First-principles data

compound & space group & method & remark & E$_{f}$ [eV per atom] \\
\hline
Sn$_{2}$TiSe$_{4}$S$_{2}$ & C2/m & rev-vdW-DF2 & doubtful: it includes the strain energy of another functional's geometry & -0.59 \\
RbMgZnBO$_{3}$Br$_{2}$ & R3 & SevenNet-l3i5 (machine-learned potential) & - & -2.05 \\